Computed values

* TmPdAs in Pnma: r²SCAN volume 18.5 Å³ per atom